Computed values

Q: What does CCSD(T)//ωB97X-D3(BJ) give for the gas-phase dissociative ionization e⁻ + InMe2(NSi2H6) → InMe2⁺ + NSi2H6 + 2 e⁻ (remark: not checked against measurements)?
A: The reaction threshold energy from thermochemistry at 0 K is 9.68 eV.

Q: What does ωB97M-V//ωB97X-D3(BJ) give for the gas-phase ion-pair formation e⁻ + n-C3F7OCH3 → n-C3F7⁻ + OCH3⁺ (rearranged) + e⁻ (parent molecule: heptafluoropropyl methyl ether) (remark: not checked against measurements)?
A: The reaction threshold energy from thermochemistry at 0 K is 9.39 eV.

Task: estimate the r²SCAN-D4//ωB97X-D3(BJ) result for the process PH2F(g) + e⁻ → PHF(g) + H⁺(g) + 2e⁻ (remark: not checked against measurements).
Answer: reaction threshold energy from thermochemistry at 0 K 16.78 eV

Task: estimate the r²SCAN-D4//ωB97X-D3(BJ) result for the gas-phase dissociative electron attachment e⁻ + W(vinyl)Cl5 → WCl5⁻ + C2H3 (remark: not checked against measurements).
Answer: reaction threshold energy from thermochemistry at 0 K -1.65 eV

Task: estimate the B2GP-PLYP-D3(BJ)//ωB97X-D3(BJ) result for the gas-phase dissociative electron attachment e⁻ + TaCl4(dmae) → TaCl3(dmae)⁻ + Cl (dmae: 2-dimethylaminoethoxo) (remark: not checked against measurements).
Answer: reaction threshold energy from thermochemistry at 0 K 3.20 eV

Q: What does ωB97M-V//ωB97X-D3(BJ) give for the SiCl⁺ + NCO + 2e⁻ channel in electron ionization of gas-phase SiCl(NCO) (remark: not checked against measurements)?
A: The reaction threshold energy from thermochemistry at 0 K is 11.89 eV.

Q: What does CCSD(T)//ωB97X-D3(BJ) give for the gas-phase electron-impact dissociative ionization SiF(SH) + e⁻ → SH⁺ + SiF + 2e⁻ (remark: not checked against measurements)?
A: The reaction threshold energy from thermochemistry at 0 K is 14.07 eV.

Task: estimate the CCSD(T)//ωB97X-D3(BJ) result for the gas-phase dissociative electron attachment e⁻ + GeMe → Ge⁻ + CH3 (remark: not checked against measurements).
Answer: reaction threshold energy from thermochemistry at 0 K 1.28 eV

Task: estimate the r²SCAN-D4//ωB97X-D3(BJ) result for the gas-phase ion-pair formation e⁻ + TiEtCl → TiCl⁻ + C2H5⁺ + e⁻ (remark: not checked against measurements).
Answer: reaction threshold energy from thermochemistry at 0 K 9.82 eV

Task: estimate the PBE0-D3(BJ)//ωB97X-D3(BJ) result for the process RuI3(g) + e⁻ → RuI2(g) + I⁺(g) + 2e⁻ (remark: not checked against measurements; includes a large, rough spin-orbit shift).
Answer: reaction threshold energy from thermochemistry at 0 K 12.04 eV

Task: estimate the CCSD(T)//ωB97X-D3(BJ) result for dissociative attachment of an electron to an isolated Ir(OH) molecule yielding OH⁻ and atomic Ir (remark: not checked against measurements).
Answer: reaction threshold energy from thermochemistry at 0 K 1.58 eV

Q: What does CCSD(T)//ωB97X-D3(BJ) give for the gas-phase dissociative ionization e⁻ + TeMe(SH) → TeMe⁺ + SH + 2 e⁻ (remark: not checked against measurements)?
A: The reaction threshold energy from thermochemistry at 0 K is 10.50 eV.

Q: What does ωB97M-V//ωB97X-D3(BJ) give for CuI⁺ formation from gas-phase CuI2 (e⁻ + CuI2 → CuI⁺ + I + 2e⁻) (remark: not checked against measurements; the double hybrid and the other functionals disagree; includes a large, rough spin-orbit shift)?
A: The reaction threshold energy from thermochemistry at 0 K is 10.23 eV.

Task: estimate the r²SCAN-D4//ωB97X-D3(BJ) result for the gas-phase ion-pair formation e⁻ + SeO(OH) → SeO⁺ + OH⁻ + e⁻ (remark: not checked against measurements).
Answer: reaction threshold energy from thermochemistry at 0 K 11.10 eV

Task: estimate the B2GP-PLYP-D3(BJ)//ωB97X-D3(BJ) result for the gas-phase dissociative ionization e⁻ + AlH2(nPr) → AlH(nPr) + H⁺ + 2 e⁻ (remark: not checked against measurements).
Answer: reaction threshold energy from thermochemistry at 0 K 17.08 eV

Task: estimate the PBE0-D3(BJ)//ωB97X-D3(BJ) result for the dissociation of an isolated PO2Cl molecule into PO2 and Cl⁻ upon capture of a free electron (remark: not checked against measurements).
Answer: reaction threshold energy from thermochemistry at 0 K -0.04 eV

Q: What does PBE0-D3(BJ)//ωB97X-D3(BJ) give for the RuF⁺ + NH2 + 2e⁻ channel in electron ionization of gas-phase RuF(NH2) (remark: not checked against measurements)?
A: The reaction threshold energy from thermochemistry at 0 K is 11.58 eV.

Q: What does r²SCAN-D4//ωB97X-D3(BJ) give for the gas-phase dissociative electron attachment e⁻ + MoCp(allyl)(CO)2 → Mo(allyl)(CO)2⁻ + Cp (remark: not checked against measurements)?
A: The reaction threshold energy from thermochemistry at 0 K is 2.74 eV.

Task: estimate the B2GP-PLYP-D3(BJ)//ωB97X-D3(BJ) result for ReOCl⁺ formation from gas-phase ReOCl2 (e⁻ + ReOCl2 → ReOCl⁺ + Cl + 2e⁻) (remark: not checked against measurements).
Answer: reaction threshold energy from thermochemistry at 0 K 13.44 eV

Q: What does CCSD(T)//ωB97X-D3(BJ) give for the SnF⁺ + OH + 2e⁻ channel in electron ionization of gas-phase SnF(OH) (remark: not checked against measurements)?
A: The reaction threshold energy from thermochemistry at 0 K is 11.40 eV.

Q: What does ωB97M-V//ωB97X-D3(BJ) give for the gas-phase dissociative electron attachment e⁻ + BeMe → Be + CH3⁻ (remark: not checked against measurements)?
A: The reaction threshold energy from thermochemistry at 0 K is 2.05 eV.

Task: estimate the r²SCAN-D4//ωB97X-D3(BJ) result for the process TiOI2(g) + e⁻ → TiI2(g) + O⁺(g) + 2e⁻ (remark: not checked against measurements).
Answer: reaction threshold energy from thermochemistry at 0 K 20.48 eV

Task: estimate the r²SCAN-D4//ωB97X-D3(BJ) result for the gas-phase dissociative ionization e⁻ + SiF4(thf) → SiF4 + THF⁺ + 2 e⁻ (thf: tetrahydrofuran) (remark: not checked against measurements).
Answer: reaction threshold energy from thermochemistry at 0 K 9.19 eV

Task: estimate the PBE0-D3(BJ)//ωB97X-D3(BJ) result for ion-pair production in the gas phase (e + WF2Cl → WFCl⁺ + F⁻ + e) (remark: not checked against measurements).
Answer: reaction threshold energy from thermochemistry at 0 K 10.51 eV